Calculated properties

| formula | symmetry | functional | remark | result |
|---|---|---|---|---|
| tetragonal Si5H8Cl4 | #82 | r2SCAN+rVV10 | - | splitting of the top two valence bands 0.00 eV |
| tetragonal Li2PaPd5 | #139 | r²SCAN | - | D(E_F) with spin-orbit interaction 0.49 per eV per atom |
| hexagonal AuCd3 | #185 | r²SCAN | - | absorption cross section per unit volume of a small sphere in water from 400 to 700 nm 7.5 μm²/μm³; absorption cross section per unit volume of a small sphere in water from 700 to 1350 nm 3.7 μm²/μm³ |
| trigonal RbBiOsO6 | #149 | r²SCAN | - | enthalpy of formation -1.22 eV/atom |
| orthorhombic AgTe2 | #58 | r2SCAN+rVV10 | - | second-order elastic constant C44 11.0 GPa; second-order elastic constant C55 13.7 GPa; second-order elastic constant C66 24.3 GPa |
| monoclinic SrWO4 | #14 | r²SCAN | - | hole effective mass at 14° from the a* axis 7.0 mₑ; hole effective mass along the b axis 12 mₑ; m* of holes at 14° from the c-axis 24 mₑ |
| tetragonal Hf2NbZn | #123 | r²SCAN | - | average volume of hafnium atoms by Bader partitioning 17.3 Å^3; average volume of niobium atoms by Bader partitioning 21.2 Å^3; average volume of zinc atoms by Bader partitioning 19.4 Å^3 |
| triclinic Ca2In5Sn5 | #2 | r²SCAN | - | spectral width of the hyperbolic regime 0.00 eV; interband ε_2 averaged over 800–2500 nm 72 |
| tetragonal Ca3InSn2 | #123 | r²SCAN | - | enthalpy of formation -0.63 eV/atom |
| orthorhombic Sc3IrCu | #63 | r²SCAN | metallic, and in good metals electrons carry most of the heat | bulk-to-shear modulus ratio 2.16; longitudinal speed of sound 4.73 km/s; v_t 2.53 km/s; average sound velocity 2.83 km/s; Debye temperature T_D 317 K; lower limit of lattice thermal conductivity 0.77 W/mK |
| monoclinic BaScSe3 | #12 | r2SCAN+rVV10 | - | convex hull distance ΔE_hull 120 meV atom⁻¹; cohesive energy 4.78 eV/atom; D_calc 4.78 g/cc |
| HgMo6S8 Chevrel phase | - | r²SCAN | - | 5d orbital population per Hg atom (occupied states) 9.9; DOS-weighted average of E − E_F over occupied Hg 5d states -7.48 eV; 4d orbital population per Mo atom (occupied states) 5.2; DOS-weighted average of E − E_F over occupied Mo 4d states -2.78 eV; 3p orbital population per S atom (occupied states) 4.5; DOS-weighted average of E − E_F over occupied S 3p states -4.03 eV |
| Sc4Ni2RuIn | R-3m | r²SCAN | - | 3d orbital population per Sc atom (occupied states) 1.9; DOS-weighted average of E − E_F over occupied Sc 3d states -1.99 eV; 3d orbital population per Ni atom (occupied states) 8.8; DOS-weighted average of E − E_F over occupied Ni 3d states -1.98 eV; 4d orbital population per Ru atom (occupied states) 7.6; DOS-weighted average of E − E_F over occupied Ru 4d states -2.22 eV |
| Ti3Al5 | Cmmm | r²SCAN | - | absorption cross section per unit volume of a small sphere in water from 400 to 700 nm 15 μm²/μm³; absorption cross section per unit volume of a small sphere in water from 700 to 1350 nm 5.3 μm²/μm³ |
| CaCoIr2Ga4 | R-3m | r²SCAN | - | Co quadrupolar coupling constant C_Q (absolute value) 4.67 MHz; highest NQR transition frequency for Co 0.951 MHz |
| Fe3Al2Ge | P63/mmc | r²SCAN | - | Fe 3d contribution to N(E_F) in states per eV per Fe atom 0.49; Al 3p contribution to N(E_F) in states per eV per Al atom 0.10; Ge 4s contribution to N(E_F) in states per eV per Ge atom 0.008; Ge 4p contribution to N(E_F) in states per eV per Ge atom 0.15 |
| Y2Ag2Al3 | Cmcm | r²SCAN | - | enthalpy of formation -0.39 eV/atom |
| tetragonal YNiBC | #129 | r²SCAN | - | bulk modulus B_0 169 GPa |
| rhombohedral La6RuIr2Pt | #146 | r²SCAN | - | distance between the nearest lanthanum and ruthenium atoms 2.84 Å; distance between the nearest lanthanum and iridium atoms 2.90 Å; distance between the nearest lanthanum and platinum atoms 2.98 Å |
| monoclinic Rb2TcBr4F2 | #12 | r2SCAN+rVV10 | - | distance between the nearest technetium and fluorine atoms 1.94 Å; distance between the nearest technetium and bromine atoms 2.52 Å; distance between the nearest rubidium and fluorine atoms 2.83 Å |
| tetragonal PtInTeO6 | #102 | r²SCAN | - | g(E_F) 0.17 per eV per atom |
| hexagonal Sc2Rh12P7 | #174 | r²SCAN | - | plasma frequency 2.20 eV; rms electron group velocity at E_F 2.17 ×10⁵ m/s; figure of merit ρ_0λ 25.1 ×10⁻¹⁶ Ω m²; minimum plasma energy ħω_p 1.82 eV; max. plasma freq. 2.82 eV; ρ_0λ along the best axis 15.2 ×10⁻¹⁶ Ω m² |
| Cu2ZnSiTeS3 | Cm | HSE06 | - | calculated min. direct gap 1.90 eV; calculated band gap including spin-orbit coupling 1.84 eV; calculated SOC-corrected minimum direct gap 1.88 eV |
| LaZr2Cu | P4mm | r²SCAN | - | EFG tensor eigenvalue V_zz for La -21.6 ×10²¹ V/m²; electric field gradient asymmetry η at the lanthanum nucleus 0.00; La quadrupolar coupling constant C_Q (absolute value) 108 MHz; highest NQR transition frequency for La 23.1 MHz; EFG tensor eigenvalue V_zz for Cu -2.53 ×10²¹ V/m²; electric field gradient asymmetry η at the copper nucleus 0.00 |
| tetragonal SrRuZnP | #129 | r²SCAN | - | λ_dip (reflectance) 400 nm; reflectivity at the dip 35 % |
| tetragonal Mn2VF8 | #121 | r2SCAN+U | elastically unstable | second-order elastic constant C11 100 GPa; second-order elastic constant C12 163 GPa; second-order elastic constant C13 90.1 GPa; second-order elastic constant C33 185 GPa; second-order elastic constant C44 22.0 GPa; second-order elastic constant C66 67.8 GPa |
| tetragonal AgIn5S8 | #111 | r2SCAN + spin-orbit coupling | - | spin-orbit-induced spin splitting in the valence band 0.00 meV; energy separation of the spin-split conduction bands 0.00 meV |
| orthorhombic Ca2AlRhO5 | #36 | r²SCAN | - | bulk-to-shear modulus ratio 1.86; longitudinal speed of sound 6.75 km/s; v_t 3.78 km/s; average sound velocity 4.21 km/s; Debye temperature T_D 557 K; lower limit of lattice thermal conductivity 1.6 W/mK |
| tetragonal Zr4IrPd | #124 | r²SCAN | - | V/N 20.2 Å³ per atom |
| Bi4Ru6O19 | P1 | r²SCAN | - | electron effective mass 9.50 mₑ |
| rhombohedral Mg2Zn3Si | #166 | r²SCAN | - | closest Zn–Zn contact distance 2.55 Å; distance between the nearest zinc and silicon atoms 2.62 Å; distance between the nearest magnesium and silicon atoms 3.01 Å |
| triclinic Zn3Al5 | #2 | r²SCAN | - | reflectance at 450 nm 89 %; reflectance at 550 nm 88 %; reflectance at 633 nm 88 %; reflectance at 650 nm 88 % |